Simulation summary

According to ωB97X-D3(BJ), the gas-phase abstraction reaction of Br atoms with SiH(CH3)3 to give Si(CH3)3 and HBr has a d(Br–H) of the new bond in the second product of 1.42 Å, a MBO of the newly formed Br–H bond in product 2 of 0.99 and a net charge on Br in the second product from Hirshfeld population analysis of -0.10 e.

At the ωB97X-D3(BJ) level, the formation of PtHBrCl2(CO) from PtCl2(CO) and HBr by gas-phase oxidative addition shows a distance in the product between the formerly bonded Br and H atoms of 2.79 Å, a Mayer bond order of the broken Br-H bond in the product of 0.06, a length of the new platinum–bromine bond in the reaction product of 2.42 Å, a Mayer bond order of the new Pt-Br bond in the product of 0.77, a length of the new platinum–hydrogen bond in the reaction product of 1.51 Å and a Mayer bond order of the new Pt-H bond in the product of 0.89.

At the ωB97X-D3(BJ) level, the gas-phase oxidative addition CoCp(CO) + HBr → CoHCpBr(CO) (remark: a species has a lower, rearranged form) shows a distance in the product between the formerly bonded Br and H atoms of 2.67 Å, a Mayer bond order of the broken Br-H bond in the product of 0.02, a length of the new cobalt–bromine bond in the reaction product of 2.33 Å, a Mayer bond order of the new Co-Br bond in the product of 0.90, a length of the new cobalt–hydrogen bond in the reaction product of 1.44 Å and a Mayer bond order of the new Co-H bond in the product of 0.81.